Calculated properties

Calculations on Ir2 Ni1 Ta1 (P4/mmm) with LDA yield a heat of formation of -0.55 eV/atom. Calculations on Gd3 Rb2 S6 Tl1 (C2/m) with r2SCAN yield a heat of formation of -2.00 eV/atom. Calculations on Au1 I2 Na3 (I4/mmm) with PBEsol yield a heat of formation of -0.90 eV/atom. With AM05, we obtain for Pd1 S2 Ti1 (P-6m2) a heat of formation of -0.92 eV/atom. Calculations on HfZr2As4 (I-42d) with r2SCAN yield a heat of formation of -1.02 eV/atom. Calculations on Ca1 O6 Sr1 Te1 Zn1 (Cm) with r2SCAN+D3(BJ)-ATM (remark: doubtful: it includes the strain energy of another functional's geometry) yield a heat of formation of -2.27 eV/atom. With r2SCAN, we obtain for C4 Mo1 Sn1 W2 (P3m1) a heat of formation of 0.48 eV/atom. Calculations on K4 O6 S1 Se1 (P3m1) with LDA (remark: doubtful: it includes the strain energy of another functional's geometry) yield a heat of formation of -1.88 eV/atom. With rVV10, we obtain for Se2 Te2 Ti1 Zr1 (P2/m) a heat of formation of -0.96 eV/atom. With r2SCAN, we obtain for Al1 Ga2 Mn6 Si3 (Immm) (remark: doubtful) a heat of formation of -0.21 eV/atom. Calculations on As1 N2 S1 Zr4 (P-6m2) with PBEsol yield a heat of formation of -1.67 eV/atom. Calculations on Nb2 S3 Se1 (Cm) with LDA (remark: doubtful: it includes the strain energy of another functional's geometry) yield a heat of formation of -1.15 eV/atom. Calculations on NaPt2Te3 (R-3m) with PBEsol yield a heat of formation of -0.47 eV/atom. With SevenNet-0 (machine-learned potential), we obtain for Rh2 Sc1 Si2 (I4/mmm) a heat of formation of -1.06 eV/atom. With r2SCAN+SOC, we obtain for La3SbBiAs (C2/c) (remark: doubtful: it includes the strain energy of another functional's geometry) a heat of formation of -1.54 eV/atom. With LDA, we obtain for As1 La2 P1 (R-3m) a heat of formation of -1.55 eV/atom. Calculations on Rh3As2 (P-3m1) with r2SCAN yield a heat of formation of -0.35 eV/atom. Calculations on Mg1 Sc2 Ti1 (P4/mmm) with SCAN yield a heat of formation of 0.01 eV/atom. With HSE06, we obtain for TaRuAl (Imma) a heat of formation of -0.45 eV/atom. Calculations on Co1 Ir1 Nb1 Ru1 (Pmmm) with HSE06 (remark: doubtful: it includes the strain energy of another functional's geometry) yield a heat of formation of -0.26 eV/atom. With WC, we obtain for Hf1 Mg3 N6 Ti2 (C2/m) (remark: doubtful: it includes the strain energy of another functional's geometry) a heat of formation of -1.46 eV/atom. Calculations on Al1 Ca1 Ga2 Mg1 (I-4m2) with LDA (remark: doubtful: it includes the strain energy of another functional's geometry) yield a heat of formation of -0.40 eV/atom. Calculations on Ga4AlN2As3 (R3m) with SCAN+rVV10 (remark: doubtful: it includes the strain energy of another functional's geometry) yield a heat of formation of -0.26 eV/atom. Calculations on In1 La1 Si2 (P-3m1) with optPBE-vdW yield a heat of formation of -0.35 eV/atom. With HSE06, we obtain for Li2PbGeS4 (I-42m) a heat of formation of -0.90 eV/atom. With PBEsol, we obtain for H4 La1 Y1 (P4/mmm) (1 + 1 superlattice) a heat of formation of -0.72 eV/atom. With HSE06, we obtain for Lu1 O4 Sb1 (Cmmm) (remark: doubtful: it includes the strain energy of another functional's geometry) a heat of formation of -2.42 eV/atom. Calculations on Ru1 Ta1 Zr1 (I4mm) with r2SCAN+SOC yield a heat of formation of -0.41 eV/atom. Calculations on O1 Sc2 (I4_1/amd) with PBEsol yield a heat of formation of -2.09 eV/atom. With RPA@r2SCAN, we obtain for CaHfN2 (R-3m) a heat of formation of -1.70 eV/atom. Calculations on LaP2O4I (P4/mmm) with PBEsol yield a heat of formation of -1.57 eV/atom. Calculations on As1 In5 N2 Sb2 (Cm) with r2SCAN+SOC (remark: doubtful: it includes the strain energy of another functional's geometry) yield a heat of formation of -0.02 eV/atom.